Calculated properties

Calculations on ordered In0.5Ga0.5P (#115) with DFT (r2SCAN) yield a heat of formation of -0.42 eV atom⁻¹. With DFT (r2SCAN), we obtain for Hf3Ti2Si3B (#193) a heat of formation of -0.87 eV atom⁻¹. Calculations on Os2VSi (Fm-3m) with DFT (r2SCAN) yield a heat of formation of -0.42 eV atom⁻¹. With DFT (r2SCAN), we obtain for LaFe6Pt2InSb24 (#148) a heat of formation of -0.16 eV atom⁻¹. Calculations on KFePtO4 (#2) with r²SCAN+U yield a heat of formation of -1.39 eV atom⁻¹. Calculations on Sc3Rh4In (Im-3m) with DFT (r2SCAN) yield a heat of formation of -1.01 eV atom⁻¹. With DFT (r2SCAN), we obtain for LiBe4 (#87) a heat of formation of 0.10 eV atom⁻¹. With DFT (r2SCAN), we obtain for NaBiSiS4 (#126) a heat of formation of -0.76 eV atom⁻¹. With r²SCAN+rVV10, we obtain for Ge4S5 (#71) a heat of formation of -0.19 eV atom⁻¹. With DFT (r2SCAN), we obtain for Ti2V2AlC3 (P63/mmc) a heat of formation of -0.79 eV atom⁻¹. With DFT (r2SCAN), we obtain for Co4Al2O9 (#165) a heat of formation of -1.95 eV atom⁻¹. Calculations on Ag2InGaTe2Se2 (#1) with DFT (r2SCAN) yield a heat of formation of -0.44 eV atom⁻¹. With DFT (r2SCAN), we obtain for TiV4C5 (R-3m) a heat of formation of -0.63 eV atom⁻¹. With r²SCAN+rVV10, we obtain for Sn2Te3 (#166) a heat of formation of -0.23 eV atom⁻¹. Calculations on HgCdZn (#107) with DFT (r2SCAN) yield a heat of formation of 0.08 eV atom⁻¹. Calculations on BeSiSe3 (Cc) with r²SCAN+rVV10 yield a heat of formation of -0.60 eV atom⁻¹.